Calculations on the ligand transfer F* + HfCl4 → Cl* + HfFCl3, which hands Cl to a top Li atom (originally bonded to 5 F) on LiF(100) surface (1.18 nm^2 surface supercell) with r²SCAN+rVV10 (remark: not checked against measurements) yield an adsorption energy before reaction (negative if bound) of -1.00 eV and an energy of reaction between the separated reactants and the separated products of 0.10 eV. With HSE06-D3(BJ)//r²SCAN+rVV10 with a CCSD(T) cluster correction, we obtain for the etch step (*O)SiF3 + HCl(g) → *OH + SiClF3(g) (HCl breaking the last Si-O back bond; once the site has reacted with 2 HF) on a-SiO₂ with a free-OH surface coverage of 1.4 groups/nm² (Si center with bond distances of 1.56, 1.57 and 1.58 Å to F and 1.59 Å to O before reaction, 1.59 Å bond cleaved, 1.45 nm² simulation cell) (remark: not checked against measurements; one patch of a glass that a learned potential made; one site of one small amorphous model; the surface is metastable, as it has a lower form) a reactant adsorption energy (negative if bound) of -0.22 eV, a net energy change from isolated reactants to isolated products of 0.69 eV, an energy of reaction from infinitely separated reactants to surface-bound products prior to desorption of 0.25 eV and an E_des of the gaseous product of 0.43 eV. Calculations on the etch step *GaCl + Cl2(g) → *GaCl-Cl + Cl (on 1 N), where Cl is shared with Ga (Cl2 splitting its Cl-Cl bond; once the site has reacted with 1 Cl2) on bare GaN(10-10) (0.99 nm² cell) with r²SCAN+rVV10 (remark: not checked against measurements) yield an adsorption energy before reaction (negative if bound) of -0.82 eV. With rev-vdW-DF2//r²SCAN+rVV10, we obtain for the reaction B(C2H5)3(g) + H* → B(C2H5)2* + C2H6(g) (exchange with a surface group; the molecule's C atom bonds to the surface group's H atom, and the rest of the molecule stays on the surface) at a surface N adatom on H-covered AlN(0001)-2×2 with N adatoms (slab area 1.00 nm² per cell) (remark: not checked against measurements; includes a rearrangement of the surface) a reactant adsorption energy (negative if bound) of -1.14 eV. Calculations on the etch step COF2(g) → COF (on 1 Ge) + F (on 1 Ge) (COF2 breaking its C-F bond) on bare Ge(111), with adatoms and rest atoms (2×2) (supercell cross-section 1.66 nm²) with r²SCAN+rVV10 (remark: not checked against measurements) yield a reactant adsorption energy (negative if bound) of -0.26 eV and a reaction energy from separated reactants to product of -1.57 eV. With RPBE//r²SCAN+rVV10, we obtain for the reaction GeCl4(g) + H* → GeCl3* + HCl(g) (exchange with a surface group; the two bonds swap partners) at a surface Si atom on hydrogen-terminated Si(111) surface (periodic surface cell, 1.15 nm²) (remark: not checked against measurements) an adsorption energy before reaction (negative if bound) of 0.16 eV, an E(separated products) − E(separated reactants) of 0.33 eV, an E_rxn with the gaseous product still adsorbed, relative to the separated reactants of 0.37 eV and a ΔE_des of the gaseous product of -0.04 eV. Calculations on the ligand transfer O* + Hacnac → O-H* + acnac* (acnac = 4-iminopent-2-en-2-olate), which hands acnac to a top Mg atom (originally bonded to 5 O) on bare MgO(100) (1.41 nm² cell) with ωB97M-V//r²SCAN+rVV10 (remark: not checked against measurements) yield an adsorption energy before reaction (negative if bound) of -1.16 eV and a reaction energy relative to the separated reactants, surface in its most stable configuration found of -1.01 eV. With ωB97M-V//r²SCAN+rVV10, we obtain for the reaction Si2H6(g) → SiH3* + SiH3* (dissociative adsorption; SiH3 goes to the Ga atom and SiH3 to the As atom) at two bonded surface atoms (bare Ga and bare As) on adsorbate-free GaAs(111)A in its (2×2) phase (periodic surface cell, 1.66 nm²) (remark: not checked against measurements) an adsorption energy before reaction (negative if bound) of -0.48 eV and a reaction energy relative to the separated reactants of -0.39 eV. Calculations on the ligand transfer O* + COCl2 → O-COCl* + Cl*, which hands Cl to a top Sn atom (originally bonded to 5 O) on bare r-SnO₂(110) (r = rutile) (1.29 nm^2 surface supercell) with rev-vdW-DF2//r²SCAN+rVV10 (remark: not checked against measurements; sensitive to the slab's thickness) yield an adsorption energy before reaction (negative if bound) of -0.90 eV, a reaction energy from the separated reactants to the product of -2.44 eV and an E_rxn at the lowest-energy site found, separated reactants → product of -2.52 eV. Calculations on the ligand transfer F* + HBr → Br* + HF, which hands Br to a top Hf atom (originally bonded to 6 F) on HfF₄(100) surface (1.52 nm^2 surface supercell) with HSE06-D3(BJ)//r²SCAN+rVV10 (remark: not checked against measurements) yield an adsorption energy before reaction (negative if bound) of -0.60 eV, an energy of reaction between the separated reactants and the separated products of 0.12 eV, an energy change from the separated reactants to the products as adsorbed, desorption not included of -0.26 eV and an energy change on desorption of the gaseous product of 0.38 eV. Calculations on the etch step (*Si)2SiF2 + F2(g) → (*Si)SiF3 + *SiF (F2 breaking the Si-Si back bond; once the site has reacted with 1 F2) on Si0.5Ge0.5(100)-(2×1), with one F on each dimer atom (at the Si that starts bonded to F at 1.59, F at 1.59, Si at 2.33 and Si at 2.34 Å, whose 2.34 Å bond breaks, 1.22 nm² cell) with rev-vdW-DF2//r²SCAN+rVV10 (remark: not checked against measurements; one random arrangement of the alloy) yield a reactant adsorption energy (negative if bound) of -0.14 eV, a reaction energy from separated reactants to product of -7.21 eV and a ΔEr for the best of the sites examined (separated reactants to product) of -7.34 eV. With r²SCAN+rVV10, we obtain for the reaction O-InMe(dmp)* + H2O → O-In(OH)(dmp)* + CH4 (co-reactant's ligand exchange; following O-H* + InMe2(dmp) → O-InMe(dmp)* + CH4; the grafted In is bonded to two OH of the surface; dmp = 3-dimethylaminopropyl) on hydroxylated β-Ga₂O₃(010) surface (5.8 terminal OH nm⁻², 5.8 bridging OH nm⁻²) (periodic surface cell, 1.37 nm²) (remark: not checked against measurements) an adsorption energy before reaction (negative if bound) of -0.91 eV, an E(separated products) − E(separated reactants) of -0.83 eV, a reaction energy ΔE, separated reactants → separated products, at the most favorable site found of -1.91 eV, an E_rxn with the gaseous product still adsorbed, relative to the separated reactants of -1.05 eV and a ΔE_des of the gaseous product of 0.22 eV. Calculations on the etch step (*N)3SiF + H(g) → (*N)2SiF• + *NH (H• breaking the Si-N back bond, from the N side) on a-Si₃N₄ with coverages of 4.3 nm⁻² for F and 4.3 nm⁻² for NH (site Si initially bonded to F (1.58 Å), N (1.73 Å), N (1.77 Å) and N (1.80 Å), breaking the 1.73 Å bond, 1.16 nm² cell) with r²SCAN+rVV10 (remark: not checked against measurements; one patch of a glass that a learned potential made; one site of one small amorphous model; the surface is metastable, as it has a lower form) yield a reactant adsorption energy (negative if bound) of -0.17 eV and a ΔEr for the best of the sites examined (separated reactants to product) of -1.05 eV. With r²SCAN+rVV10, we obtain for the ligand transfer Cl* + Zn(CH3)2 → CH3* + ZnCl(CH3), which hands CH3 to a top Hf atom (originally bonded to 4 O and 3 Cl) on chlorinated monoclinic HfO₂(-111) surface at a Cl coverage of 9.2 nm⁻² (1.31 nm^2 surface supercell) (remark: not checked against measurements; includes the strain of a crowded layer) an adsorption energy before reaction (negative if bound) of -0.39 eV and a reaction energy from the separated reactants to the separated products, in the surface's lowest form found of 0.46 eV. With RPBE//r²SCAN+rVV10, we obtain for the ligand transfer O* + CCl4 → O-CCl3* + Cl*, which hands Cl to a top Y atom (originally bonded to 5 O) on pristine bixbyite Y₂O₃(111) surface (1.94 nm^2 surface supercell) (remark: not checked against measurements) an adsorption energy before reaction (negative if bound) of 0.06 eV. With rev-vdW-DF2//r²SCAN+rVV10, we obtain for the reaction SiH4(g) + Cl* → SiH3* + HCl(g) (exchange with a surface group; the two bonds swap partners) at a surface Sn atom next to Ge on Cl-terminated Ge(001)-(2×1) (periodic surface cell, 2.56 nm²) (remark: not checked against measurements) an adsorption energy before reaction (negative if bound) of -0.15 eV, an E(separated products) − E(separated reactants) of 0.19 eV, an E_rxn with the gaseous product still adsorbed, relative to the separated reactants of 0.12 eV and a ΔE_des of the gaseous product of 0.07 eV.